amorphous SiO2 with 4.1 OH/nm², reaction O-H* + Ru(chd)(CO)3 → O-Ru(CO)3(chd·H)* (Ru(chd)(CO)3 = tricarbonyl(1,3-cyclohexadiene)ruthenium), 1.45 nm² cell, gas at 10 Pa by transition-state theory on HSE06-D3(BJ)//r2SCAN+rVV10 (remark: r2SCAN+rVV10 missed its lab check on sticking probabilities; an approximate top, which may be no true saddle; one patch of a glass that a learned potential made; the product can fall back, so it assumes a further step that takes 1 s; the slab has a lower form) → log10 of the site-normalized net reaction rate in s⁻¹ at 150 °C, with competing channels neglected -9.1, log10 of the site-normalized net reaction rate in s⁻¹ at 250 °C, with competing channels neglected -10.4, log10 of the site-normalized net reaction rate in s⁻¹ at 350 °C, with competing channels neglected -11.2, log10 of the site-normalized net reaction rate in s⁻¹ at 450 °C, with competing channels neglected -11.7